First-principles data

Q: What does DFT-PBE give for Al5GaP6 (#157)?
A: The θ_D from elastic constants is 507.8 K.

Q: What does DFT-PBE give for AgCuHgI4 (#16)?
A: The θ_D from elastic constants is 110.4 K.

Q: What does DFT-PBEsol give for InGaP2 (#156)?
A: The θ_D from elastic constants is 345.8 K.

Q: What does r²SCAN+rVV10 give for CdMgSSe (#25)?
A: The θ_D from elastic constants is 232.7 K.